Compound  Symmetry  System  Functional  Plasma energy in r2SCAN, with any correction for spin-orbit coupling [eV]
SrHf2N3  P-3m1  spin-orbit: if heavy  the bands' velocities (r2SCAN, with PBEsol's spin-orbit correction)  4.84
Ta2B  I4/m  spin-orbit: if heavy  the bands' velocities (r2SCAN, with PBEsol's spin-orbit correction)  4.18
PtBi2  P31m  -  the bands' velocities (r2SCAN, with PBEsol's spin-orbit correction)  2.41
Li2PdPt  P-6m2  spin-orbit: if heavy  the bands' velocities (r2SCAN, with PBEsol's spin-orbit correction)  6.27
Hf4N  Pm-3m  -  the bands' velocities (r2SCAN, with PBEsol's spin-orbit correction)  3.94
MgCu2Sn  P63/mmc  spin-orbit: if heavy  the bands' velocities (r2SCAN, with PBEsol's spin-orbit correction)  5.09
HfTe4  P4/mcc  -  the bands' velocities (r2SCAN, with PBEsol's spin-orbit correction)  1.61
Y4Sb3Te5  Pmm2  -  the bands' velocities (r2SCAN, with PBEsol's spin-orbit correction)  4.44